DFT results

| crystal | system | theory | mean internuclear distance r of the bonds taking part in the stretch [Å] | Cartesian force constant of the bonded pair projected onto the bond axis [eV/Å²] |
|---|---|---|---|---|
| (101) surface of α-cristobalite SiO2 with 4.9 Q³ silanols/nm² | band of the Mo-O stretch of O bonded to Mo (one mode per cell) at the reacting site before the step O-MoOCl3* + H → O-MoOCl2* + HCl (earlier: MoOCl4 binds at O-H and loses Cl as HCl), cell area 1.6 nm² | r2SCAN+rVV10 | 1.652 | 55.6 |